First-principles data

Q: What does r2SCAN+rVV10 give for MgTi2O5 (001) grown on KNdS2 (0001)?
A: The work of separation is 0.297 J/m², the shortest distance across is 2.63 Å and the interface dipole is 1.76 eV.